Simulation summary

Na2SrCaF8 (Imm2)
functional: r²SCAN
ΔE_f: -3.03 eV atom⁻¹

MgNiPt4Ga2 (P4/mmm)
functional: r²SCAN
V_zz at the Mg nucleus: -0.74 ×10²¹ V/m²
EFG asymmetry parameter η at the Mg site: 0.00
magnitude of C_Q(Mg): 3.58 MHz
position of the highest-frequency peak in the magnesium NQR spectrum: 1.07 MHz
V_zz at the Ni nucleus: -2.01 ×10²¹ V/m²
EFG asymmetry parameter η at the Ni site: 0.00

GeLaORh (P4/nmm)
functional: r²SCAN
lanthanum 5d occupation number per atom: 1.4
centre of gravity of the occupied La 5d states with respect to the Fermi energy: -3.98 eV
lanthanum 4f occupation number per atom: 0.2
centre of gravity of the occupied La 4f states with respect to the Fermi energy: -3.24 eV
rhodium 4d occupation number per atom: 8.4
centre of gravity of the occupied Rh 4d states with respect to the Fermi energy: -2.62 eV

BiCa2O6Tm (R3)
functional: r²SCAN
remark: 4f levels left out
convex hull distance ΔE_hull: 0.0 meV/atom
mass density: 6.59 g cm⁻³
formation enthalpy with spin-orbit coupling: -2.660 eV atom⁻¹

C7H3Cl2NO4 (P-1)
functional: r2SCAN+rVV10
carbon 2p occupation number per atom: 2.5
centroid of the occupied C 2p PDOS (E_VBM = 0): -5.07 eV
hydrogen 1s occupation number per atom: 0.6
centroid of the occupied H 1s PDOS (E_VBM = 0): -6.23 eV
oxygen 2p occupation number per atom: 4.5
centroid of the occupied O 2p PDOS (E_VBM = 0): -3.73 eV

ScHfRu2 (P4/mmm)
functional: r²SCAN
elastic constant C11: 347 GPa
elastic constant C12: 102 GPa
elastic constant C13: 97.2 GPa
elastic constant C33: 334 GPa
elastic constant C44: 69.2 GPa
elastic constant C66: 72.4 GPa

S3SmYb (Cmcm)
functional: r²SCAN
cell volume per atom: 22.9 Å³/atom

BaCuRhZn (R3m)
functional: r²SCAN
interband imaginary permittivity ε″ at 0.5 eV: 41
interband imaginary permittivity ε″ at 0.75 eV: 26
interband imaginary permittivity ε″ at 1 eV: 17
interband imaginary permittivity ε″ at 1.25 eV: 16
interband imaginary permittivity ε″ at 1.5 eV: 15
interband imaginary permittivity ε″ at 2 eV: 15